DFT results

Q: What does r2SCAN+U give for CaFe8In4V2O24 in P-3m1?
A: The volumetric mass density is 5.03 g/cc and the energy relative to competing phases is 40 meV per atom.

Q: What does r²SCAN give for BeCd2O3 in P63mc?
A: The volumetric mass density is 6.51 g/cc, the energy relative to competing phases is 140 meV per atom and the cohesive energy E_c is 4.10 eV/atom.

Q: What does r²SCAN give for Os2MgO6 in P42/mnm?
A: The total magnetic moment per atom is 0.0 μB per atom.

Task: estimate the r²SCAN result for Gd3Ni2Pb in Pnma.
Answer: formation energy from the elements -0.4 eV/atom

Task: estimate the r2SCAN+rVV10 result for Zn4Be3Se7 in R3.
Answer: total magnetic moment per atom 0.0 μB per atom

Task: estimate the r2SCAN+U result for CoCuRbO2 in Pbcn.
Answer: formation energy from the elements -1.1 eV/atom

Task: estimate the r2SCAN+U result for Ti3Fe8O18 in P3.
Answer: mean atomic volume 10 A^3/atom

Task: estimate the r2SCAN+rVV10 result for Re2PCl13 in P21/m.
Answer: mean atomic volume 26 A^3/atom

Task: estimate the r²SCAN result for SrRa3Si2O8 in P-3m1.
Answer: shear modulus G 43 GPa and Young's modulus E 110 GPa

Task: estimate the r2SCAN+U result for diiron nickel tetraoxide (NiFe2O4) in C2/m.
Answer: stabilisation energy of spiral magnetic order with respect to the lowest-energy collinear order 5.6 meV per magnetic atom

Q: What does AFQMC on cohesion (with the RPA's size correction) give for Au3BO4 in C2?
A: The cohesive energy from auxiliary-field quantum Monte Carlo is 4.11 eV/atom and the correlation share of E_coh is 53 %.

Task: estimate the r²SCAN result for ScPtSi in P-62m.
Answer: formation energy from the elements -1.2 eV/atom

Q: What does r²SCAN give for Mg7Si2Sb2 in Cmm2?
A: The formation energy from the elements is -0.3 eV/atom.

Q: What does r²SCAN give for Pt6Ni5 in P1?
A: The mean atomic volume is 14 A^3/atom.

Q: What does r²SCAN give for NiCo2Fe in P-3m1?
A: The maximum local magnetic moment is 3.01 μ_B, the magnetisation μ_0M is 1.92 T, the absolute value of the spin polarization at E_F is 66 % and the FM stabilisation energy against the most favourable competing order is 22 meV per magnetic atom.

Task: estimate the r²SCAN result for Al8Fe4Sc in I4/mmm (remark: not an altermagnet).
Answer: degree of spin polarisation of a current flowing in the best direction 0.00 %, max. AM spin splitting 0.00 eV and average altermagnetic spin splitting 0.000 eV